First-principles data

triclinic Y2TaNbO8 (No. 1); LDA (remark: doubtful: it includes the strain energy of another functional's geometry); formation energy referenced to the P21 phases of YNbO4 and YTaO4 0.117 meV per atom